Calculated properties

formula; space group; case; theory; volume [Å³ per atom]
Al2Si5O13; C2, No. 5; -; r2SCAN+D4; 13.1
Ca5Mn2AgBi5; C2, No. 5; -; r2SCAN+rVV10; 29.6
UMg2Au2; I4/mmm; -; PBE; 22.0
AgCuO; I4/mmm, No. 139; no spin; HSE06; 16.4
MnZn2; Fd-3m, No. 227; -; r2SCAN; 14.4
rubidium triiodide; Pa-3, No. 205; -; r2SCAN+rVV10; 45.3
ScW3ReB5; Cmcm, No. 63; -; r2SCAN; 10.5
La2AgRuO6; P21/c, No. 14; -; r2SCAN; 13.8